Calculated properties

Task: estimate the PBEsol result for a single Cr atom adsorbed at an A-type, square-microfaceted step of Ru(0001) (remark: functionals disagree on its spin).
Answer: energy at the lower step edge relative to the terrace -0.981 eV

Task: estimate the ωB97M-V//r²SCAN+rVV10 result for RuCp2 adsorbed on α-cristobalite SiO2(101) with 4.9 Si-H per nm² (coverage 0.61 per nm², intact) (remark: not checked against measurements).
Answer: adsorption energy E_ads (negative = exothermic) -0.53 eV

Task: estimate the rev-vdW-DF2 on r²SCAN+rVV10 geometries result for one Sc atom on free-standing monolayer 1T-PtS2 with one S vacancy in the upper face (remark: not checked against measurements; from below, a trap on the path costs more to leave).
Answer: through-sheet diffusion barrier from above, starting at the landing site 1.56 eV and penetration barrier from below, relative to the landing site 1.11 eV

Task: estimate the r²SCAN on r²SCAN+rVV10 geometries result for an O atom (bonded to C, and to Zr of the surface) of intact adsorbed dicobalt hexacarbonyl tert-butylacetylene on hydroxylated monoclinic ZrO2(-111), with 4.5 bridging OH per nm² (coverage 0.75 per nm²) (remark: at best metastable, as a reacted form is lower; less sure, as electrons probably drifted into a level that the hole pulls down).
Answer: net Bader charge of the core-ionized oxygen atom, core-hole charge included -0.73 e and ΔN_Bader of the adsorbate (core-hole state minus ground state, overestimates charge transfer) 0.09

Q: What does r2SCAN give for an O atom (bonded to 3 Ga; 3.83 Å from the defect) at interstitial H (charge -1; as H on metal; nearest metals Ga at 1.6 Å, Ga at 1.8 Å, Ga at 3.3 Å, Ga at 3.3 Å and Ga at 3.4 Å) in Ga2O3 with an amorphous structure (remark: such values missed their lab check; a learned potential made the glass; usually not the lowest form at this charge)?
A: The ¹⁷O QCC (C_Q) is 4.50 MHz and the ηQ is 0.54.

Task: estimate the r²SCAN on HSE06 geometries result for a substitutional Ca impurity at the Y site adjacent to a substitutional N impurity at the O site in cubic Y2O3 (space group Ia-3, No. 206) (charge +2, spin 1, on the Y site with 6 O at a mean 2.28 Å, about C1 symmetry, nucleus: N with 1 O at 1.26 Å, 1 Ca at 2.45 Å and 2 Y at 2.67 to 2.70 Å, part of the defect and with the most spin).
Answer: quadrupolar coupling constant CQ for nitrogen-14 2.25 MHz and spin-up minus spin-down electron count in the atom's Voronoi cell 1.291 electrons

Q: What does ωB97X-D3(BJ) give for the transition state for the oxidative addition reaction RhCl(PF3) + HF → RhHClF(PF3) in the gas phase (reaction path with spin multiplicity 3)?
A: The breaking F–H bond length is 1.49 Å, the Mayer bond order of the scissile fluorine–hydrogen bond is 0.21, the d(Rh–F) of the forming bond is 2.04 Å, the forming-bond Rh-F Mayer BO is 0.52, the d(Rh–H) of the forming bond is 1.53 Å and the forming-bond Rh-H Mayer BO is 0.71.

Q: What does RPBE on rescaled r²SCAN geometries give for the substitutional Cu-Cu pair on Mo sites in Mo (space group Im-3m, No. 229) (supercell of 108 sites, pair 2.66 Å apart on sites 2.73 Å apart, no host atom adjacent to both) (remark: the same calculation in r2SCAN missed its lab check on indium's pairs in Cu and Ag)?
A: The Eb (positive if bound) is 0.191 eV.

Q: What does RPBE//r²SCAN+rVV10 give for the etch step F2(g) → 2 F (near the surface, with no covalent bond to it), with none of the surface's bonds parted, where those two aren't free atoms, but lie 2.0 Å apart as the molecule's anion (the first reaction of F2 near the Si-N back bond of (*N)2SiF2; once the site has reacted with 1 HF; the site also has a dative bond to *NH2) on β-phase Si3N4(0001) with mixed surface termination, 6.0 NH2 plus 6.0 NH per nm² (1.50 nm² supercell) (remark: not checked against measurements; its electronic state is in doubt; the gas has taken charge in one state, which semilocal DFT tends to put too low)?
A: The product energy with respect to the separated reactants is -1.24 eV.

Q: What does harmonic transition-state theory on rev-vdW-DF2 give for the dissociation of adsorbed HI into adsorbed H and I on Ir(111) with 2.9 preadsorbed PF3 per nm² (supercell area of 1.03 nm²) (remark: this method missed its lab check on clean surfaces' barriers; any barrier to entering the layer is left out; the saddle is mainly another motion than the bond's breaking)?
A: The common logarithm of the reaction probability per surface collision from the gas phase at 300 °C, layer blocking not included is 0.0.

Q: What does r²SCAN+rVV10 give for MoF6 adsorbed at the hydroxylated (111) facet of bixbyite-structured In2O3 bearing 3.4 bridging OH groups per nm² (coverage 0.56 per nm², reacted: split into MoOF5 (with O from the surface, on In) and F (on In), 1 Mo-F bond opened) (remark: not checked against measurements; other products may be lower)?
A: The adsorption energy of the reacted state relative to the gas-phase molecule (negative if exothermic) is -3.15 eV.

Task: estimate the PBE0-D3(BJ)//ωB97X-D3(BJ) result for the gas-phase protolysis Pt(CH3)2(CO)2 + HI → Pt(CH3)I(CO)2 + CH4 (remark: the same calculation in ωB97M-V missed its lab check on transition metals' reaction enthalpies).
Answer: molar reaction enthalpy ΔrH at T = 298 K -135.0 kJ mol⁻¹

Task: estimate the r²SCAN+rVV10 result for the ligand transfer Cl* + Zn(C2H5)2 → C2H5* + ZnCl(C2H5), which hands C2H5 to a top Ga atom (originally bonded to 3 N and 2 Cl) on GaN(0001) at θ(Cl) = 0.75 ML with respect to top-layer Ga (1.05 nm² supercell) (remark: other bonds change too; the polar slab has an unscreened field).
Answer: ΔZPE of reaction (separated reactants → separated products) 0.05 eV

Q: What does HSE06 give for a substitutional Ni impurity at the B site in BN (space group F-43m, No. 216) (charge 0, spin 3/2, about Td symmetry, nucleus: B with 4 N at 1.53 to 1.58 Å, 2.6 Å from the atom with the most spin, mean of 12 alike) (remark: the sign means little, as η is near 1)?
A: The CQ(¹¹B) is 0.22 MHz and the quadrupolar asymmetry parameter ηQ is 0.92.

Q: What does HSE06 give for a substitutional vanadium impurity at the Si site adjacent to a C interstitial in 4H-SiC (space group P63mc, No. 186) (4H polytype, charge +1, spin 1, on the quasi-cubic site of Si, about C3v symmetry, nucleus: Si with 4 C at 1.85 to 1.96 Å and 1 V at 2.58 Å, 2.58 Å from the atom with the most spin, mean of 3 alike) (remark: the ground state is unsure; the isotropic part lacks core polarization)?
A: The eigenvalue of A(²⁹Si) closest to zero is -8.55 MHz, the ²⁹Si A-tensor principal component of second-largest magnitude is -8.91 MHz and the ²⁹Si A-tensor eigenvalue of greatest magnitude is -13.3 MHz.

Q: What does PBEsol ΔSCF on r²SCAN+rVV10 geometries give for an O atom (in CH4InO; bonded to H and In; accepting 2 H bonds from O) of the adsorbed product of the step O-InMe2* + H2O → O-InMe(OH)* + CH4 (earlier: InMe3 binds at O-H and loses Me as CH4) on hydroxylated rutile-phase SnO2(110) with 4.7 on-top OH and 4.7 bridging OH per square nanometre (0.78 nm⁻² coverage) (remark: not checked against measurements; the product may have lower forms)?
A: The O 1s binding energy shift relative to O bonded to 2 H in gas-phase H2O is -2.57 eV.

Q: What does PBEsol on HSE06 geometries give for a substitutional N impurity at the O site adjacent to interstitial Cu in α-Al2O3 (space group R-3c, No. 167) (charge -1, spin 1/2, about C1 symmetry, nucleus: Cu with 1 N at 1.93 Å, 3 O at 2.01 to 2.29 Å and 2 Al at 2.12 to 2.25 Å, part of the defect, 2.12 Å from the atom with the most spin) (remark: this charge is never the stable one)?
A: The spin-up minus spin-down electron count in the atom's Voronoi cell is 0.205 electrons.

Q: What does HSE06 give for a substitutional Nb impurity at the Hf site in monoclinic HfO2 (charge 0, spin 1/2, about C1 symmetry, nucleus: Nb with 7 O at 2.00 to 2.26 Å, part of the defect and with the most spin) (remark: not checked against measurements)?
A: The ⁹³Nb NQCC is 126 MHz and the quadrupolar asymmetry parameter ηQ is 0.62.

Task: estimate the r2SCAN result for an O atom (bonded to 4 Zn; 3.08 Å from the defect) at an O vacancy holding two H (charge 0; as two H on metals; the missing O was bonded to 4 Zn; nearest metals Zn at 1.6 Å, Zn at 2.1 Å, Zn at 2.1 Å, Zn at 2.7 Å and Zn at 3.5 Å) in amorphous ternary oxide containing gallium and zinc in a mole ratio of 1 to 5 (remark: such values missed their lab check; a learned potential made the glass; includes a lasting rearrangement of the glass; the sign means little, as η is near 1).
Answer: ¹⁷O QCC (C_Q) -1.73 MHz and ηQ 0.98

Q: What does RPBE//r²SCAN+rVV10 give for the reaction SiH2Cl* → SiH2* + Cl* (decomposition of an adsorbed fragment; the group's Cl moves to a surface Si atom that is three or more bonds from its site, and its Si atom bonds to a surface Si atom that is two bonds from its site) at the two atoms of one dimer (Si-SiH2Cl and Si-Cl) on otherwise clean Si(001)-2×1 with one Ge atom in the nearest like top site not bonded to the site (2.36 nm² supercell) (remark: r2SCAN+rVV10 missed its lab check on barriers; a state with two lone dangling bonds may have a lower, spin-polarized form; the reference surface relaxed to a lower form)?
A: The ΔE‡ is 0.69 eV and the energy barrier of the reverse step is 0.97 eV.

Q: What does optB88-vdW//rev-vdW-DF2 give for Rh(Me-amd)(CO)2 adsorbed on Rh(111) precovered with 15.9 Zn per nm² (1.57 nm² cell, Me-amd: N,N'-dimethylacetamidinate) (remark: the same calculation in rev-vdW-DF2 missed its lab check on clean surfaces)?
A: The E_ads (negative if bound) is -1.45 eV.

Q: What does r²SCAN+rVV10 give for a substitutional Br impurity at the Sb site in GaAlSb2 (space group P-4m2, No. 115) (ordered alloy)?
A: The distance between Br and its nearest neighbor Al in the +1 charge state is 2.58 Å, the off-center displacement of Br (charge state +1) is 0.50 Å, the distance between Br and its nearest neighbor Al in the 0 charge state is 2.50 Å and the off-center displacement of Br (charge state 0) is 1.08 Å.

Task: estimate the HSE06-D3(BJ)//r²SCAN+rVV10 with a CCSD(T) cluster correction result for the etch step (*Si)3Si(OH) + HF(g) + HF(g) → (*Si)3SiF + HF(g) + H2O(g) (HF replacing OH, with a second HF as the proton's relay) on OH/Si(111) at 1 ML coverage (one OH on every topmost Si) (cell area 1.15 nm²) (remark: not checked against measurements).
Answer: coadsorption energy E_coads of both reactant molecules (negative = bound) -1.43 eV, reaction energy from separated reactants to separated products -0.29 eV, ΔE_rxn from isolated reactants to adsorbed products (before desorption) -1.47 eV and ΔE_des for removal of both gas-phase products 1.18 eV

Task: estimate the r2SCAN result for a N substitutional adjacent to a Sn substitutional in diamond-cubic Ge (total magnetization (μB): 1 for q = 0, 0 for q = -1) (remark: this method missed its lab check).
Answer: (0/-) thermodynamic transition level above the valence band edge 0.33 eV and (0/-) thermodynamic transition level below the conduction band edge 0.11 eV

Q: What does harmonic transition-state theory on optB88-vdW//rev-vdW-DF2 give for the reaction CH3CHCH* → CH3CCH* + H* on Al-terminated D023-ZrAl3(110) (remark: the same calculation in rev-vdW-DF2 missed its lab check on barriers)?
A: The log10 of the forward rate constant in s⁻¹ at 200 °C is 3.4, the log10 of the forward rate constant in s⁻¹ at 300 °C is 5.0, the log10 of the forward rate constant in s⁻¹ at 400 °C is 6.1 and the log₁₀(k_−1/s⁻¹), reverse step, per site with θ = 1 for each reacting adsorbate, T = 300 °C is 3.7.

Q: What does PBEsol on r²SCAN geometries give for vacancy-mediated migration of Pd in NbN (space group P-6m2, No. 187) (on the Nb sublattice, in a pair with one Nb vacancy) (remark: not checked against measurements; activation energies built on it missed their lab check)?
A: The Em in the (001) plane is 2.31 eV, the upper limit on the migration energy for diffusion in all three dimensions is 3.24 eV and the highest transition-state energy among the impurity hops, referenced to the ground-state impurity–vacancy complex is 1.84 eV.

Task: estimate the HSE06 result for a substitutional N impurity at the O site adjacent to a substitutional Na impurity at the Mg site in rock-salt MgO (charge -1, spin 1/2, about C4v symmetry, nucleus: Mg with 5 O at 2.09 to 2.14 Å and 1 N at 2.12 Å, 2.12 Å from the atom with the most spin, mean of 4 alike) (remark: the isotropic part lacks core polarization).
Answer: A_iso(²⁵Mg) 3.52 MHz and anisotropic ²⁵Mg hyperfine coupling constant b (A∥ = a + 2b) -0.20 MHz

Task: estimate the r²SCAN+rVV10//rev-vdW-DF2 result for cyclo[CH(SiH3)CHCHCHCH] adsorbed on Ni/Si-terminated NiSi(010) (axes b < a < c) (remark: the same calculation in rev-vdW-DF2 missed its lab check).
Answer: E_ads (negative if bound) -3.19 eV and formation energy taking SiH4(g), CH4(g) and H2(g) as reference states 3.57 eV

Task: estimate the B3LYP-D4/C-PCM result for the second transition state in the aqueous cleavage of the Sn-O bond of Sn(OH)F2-OSn(OH)3 (a cluster model of SnO2) by HCl (3 further explicit waters, etchant at 1 mol/L, its parts already together, a path on which the metal first binds the new group; at this point: Sn-O breaks).
Answer: Sn-O bond distance (bond to the leaving group) 3.181 Å and imaginary frequency magnitude 73 cm-1

Task: estimate the r²SCAN+rVV10 result for Os on C(111) diamond fully capped with H (one per top C atom), single-adatom limit (remark: the adatom is metastable, as it's lower once it enters or rearranges the surface; it has partly or wholly broken a bond of the surface).
Answer: adatom–H bond length (shortest) at the most stable site 1.59 Å, Δz from the clean surface's topmost atom, at the most stable binding site 0.92 Å, Bader charge at the most stable site 0.34 e and adatom local spin magnetic moment, magnitude, by Hirshfeld analysis at the energetically most favorable site 1.87 μB

Task: estimate the LC-ωPBE-D3(BJ)/SMD//B3LYP-D4 result for the aqueous reaction of water with the GeO model cluster Ge(OH)-OGeOH that breaks the Ge–O bond (associative route in pure H₂O, 3 explicit waters in addition to the reactants) (remark: this method missed its lab check; no saddle was found, so a constrained structure stands in for it).
Answer: ΔG_TS1 relative to the sum of the isolated reactants (Ge–O bond making, T = 25 °C) 22.2 kJ mol⁻¹

Task: estimate the LAK on r²SCAN geometries result for an O atom (bonded to 2 In and 2 Zn; to 2 In and 1 Zn without the defect; 2.75 Å from the defect) at interstitial H (charge -1; as a hydroxyl; nearest metals Zn at 2.4 Å, Zn at 2.4 Å, Zn at 2.4 Å, Zn at 2.4 Å and In at 2.5 Å) in amorphous ternary oxide containing indium and zinc in a mole ratio of 1 to 2 (remark: such values missed their lab check; a learned potential made the glass; it may ionize in a larger cell; metals trap two of the electrons, and in HSE06 such forms are almost never as stable as charge +1).
Answer: ¹⁷O QCC (C_Q) 2.24 MHz